First-principles data

vdW-DF-cx gives hexagonal Cu2SnBi [P-6m2] a D(E) averaged from about 0.4 eV below to about 0.4 eV above EF of 0.383 states/eV per atom. HSE06 hybrid DFT gives Sr2Cu2AlGaN2 [P4mm] (1 + 1 superlattice) a D(E) averaged from about 0.4 eV below to about 0.4 eV above EF of 0.234 states/eV per atom. r2SCAN meta-GGA predicts that Cu3Ag3Sn2 [Pmm2] (1 + 1 superlattice) has a D(E) averaged from about 0.4 eV below to about 0.4 eV above EF of 0.257 states/eV per atom. DFT (PBEsol) predicts that Co4ZrTiSi4 [Pmmn] (2 + 2 superlattice) has a D(E) averaged from about 0.4 eV below to about 0.4 eV above EF of 0.604 states/eV per atom. r2SCAN meta-GGA gives orthorhombic Ba4Hg3Ga [Pmm2] a D(E) averaged from about 0.4 eV below to about 0.4 eV above EF of 0.843 states/eV per atom. revTPSS gives monoclinic ordered Zr0.5Ti0.5Te0.25S0.25Se1.5 [Pm] ((1,1) superlattice) a D(E) averaged from about 0.4 eV below to about 0.4 eV above EF of 0.378 states/eV per atom. DFT (PBEsol) predicts that tetragonal LaCoSi3 [I4mm] has a D(E) averaged from about 0.4 eV below to about 0.4 eV above EF of 0.367 states/eV per atom. r2SCAN meta-GGA gives cubic Hf3Si [Pm-3n] a D(E) averaged from about 0.4 eV below to about 0.4 eV above EF of 1.009 states/eV per atom. r²SCAN-L gives trigonal Au3CuIn [P3m1] a D(E) averaged from about 0.4 eV below to about 0.4 eV above EF of 0.341 states/eV per atom. r²SCAN-L predicts that orthorhombic ordered ZrTe0.5Se0.5 [Pmc21] ((1,1) superlattice) has a D(E) averaged from about 0.4 eV below to about 0.4 eV above EF of 0.431 states/eV per atom. DFT-LDA predicts that trigonal Ru3P2 [P-3m1] has a D(E) averaged from about 0.4 eV below to about 0.4 eV above EF of 0.581 states/eV per atom. r2SCAN meta-GGA predicts that tetragonal ordered CoAlSi0.5Ge0.5 [P4/nmm] ((2,2) superlattice) (remark: doubtful: a missing or small moment may come from starting with too little spin, or none) has a D(E) averaged from about 0.4 eV below to about 0.4 eV above EF of 0.491 states/eV per atom. r2SCAN meta-GGA predicts that Rh2AlGa [P-3m1] (3 + 3 superlattice) has a D(E) averaged from about 0.4 eV below to about 0.4 eV above EF of 0.376 states/eV per atom. WC gives Sc2GeTe [R-3m] a D(E) averaged from about 0.4 eV below to about 0.4 eV above EF of 0.237 states/eV per atom. WC predicts that CuSiAsTe [R3m] has a D(E) averaged from about 0.4 eV below to about 0.4 eV above EF of 0.304 states/eV per atom. DFT (PBEsol) gives monoclinic Sr2Ni4GaGe [P21/m] ((2,2) superlattice) (remark: doubtful: the average over energy may be far from the value at the Fermi level itself, and can even change the other way) a D(E) averaged from about 0.4 eV below to about 0.4 eV above EF of 0.490 states/eV per atom.